First-principles data

Task: estimate the ωB97X-D3(BJ) result for the gas-phase TS for protolytic formation of Ti(OH)4 from Ti(OH)3I and H2O with release of HI (singlet reaction channel).
Answer: Ti-I distance (breaking bond) 3.68 Å, Ti-I Mayer bond order (breaking bond) 0.12, H-O distance (breaking bond) 1.38 Å, H-O Mayer bond order (breaking bond) 0.25, Ti-O distance (forming bond) 1.91 Å and Ti-O Mayer bond order (forming bond) 0.73